Calculated properties

Q: What does DFT (PBEsol) give for Ga3Al5Sb7As (P1) (remark: doubtful: it includes the strain energy of another functional's geometry)?
A: The alloy formation enthalpy from the Cm parent compounds Ga3Al5Sb8 and Ga3Al5As8 is 13.14 meV/atom.